Calculated properties

AM05 gives orthorhombic Ru₂P (Pnma) (+1% equibiaxial strain in (001), other strain components zero) an average DOS within approximately ±0.4 eV of the Fermi level of 0.918 states/eV per atom. PBEsol gives a sheet of CoBr2 (+2.4% uniaxial strain along a shortest lattice vector, other dimensions held) a calculated band gap of 0.00 eV.